Formula; Space group; Case; Method; Remark; Result
Mg3Sn2ZnO6; Pm, #6; neutral Sn monovacancy (site 1 of 2), 24-site supercell; evGW@r²SCAN; -; calculated electronic gap between occupied and empty levels 2.204 eV
Ge6TeSe5; Cm; (010) surface, 5.9 Å film; r²SCAN; -; calculated E_gap 1.1 eV
Mn4AlSnC2; P-6m2, #187; -; HSE06; not the ground state; "DOS near EF (about ±0.4 eV) 0.331 states/eV per atom; spin polarisation in the vicinity of the Fermi level 14.89 %; maximum local spin moment 3.264 μB"
Ag2Sc2CdInAl2; Cmmm, #65; -; PET-MAD-S 1.6 (machine-learned potential); -; ΔE_mix vs. Pmmm AgScInAl and Pmmm AgScCdAl -0.071 meV/atom
Pd6AuCu2Sn3; Pmmm; Ga substituting for Cu, 25% Ga; r²SCAN+SOC; -; DOS near EF (about ±0.4 eV) 0.404 states/eV per atom
rock-salt TiC; Fm-3m, #225; -; sX-LDA; -; calculated E_gap 0.0 eV
NbPt(100) surface; Pmma, #51; slab thickness = 4.6 Å; r²SCAN; -; workfunction 4.6 eV
CoCuAl5(11-20) surface; R3m, #160; slab thickness = 4.2 Å; PBEsol; doubtful; net spin moment 0.1 μB/atom